| formula | system | method | remark | result |
|---|---|---|---|---|
| amorphous In-Ga-Zn-O (In:Ga:Zn = 3:1:1) | In atom (bonded to 6 O; 2.70 Å from the defect) at interstitial H (charge +1; as a hydroxyl; nearest metals Zn at 2.4 Å, Zn at 2.4 Å, In at 2.7 Å, In at 2.9 Å and Ga at 3.0 Å) | r²SCAN | such values missed their lab check, which had only other elements; a learned potential made the glass | ¹¹⁵In quadrupolar coupling constant C_Q -169 MHz; EFG asymmetry parameter η 0.81 |
| amorphous In-Zn-O with In:Zn = 1:1 | In atom (bonded to 5 O; 3.80 Å from the defect) at an O vacancy (charge +2; the missing O was bonded to 1 In and 3 Zn; nearest metals In at 1.9 Å, Zn at 2.2 Å, Zn at 2.6 Å, Zn at 3.0 Å and Zn at 3.3 Å) | LAK on r2SCAN geometries | such values missed their lab check, which had only other elements; a learned potential made the glass; includes a lasting rearrangement of the glass; the sign means little, as η is near 1 | ¹¹⁵In quadrupolar coupling constant C_Q -231 MHz |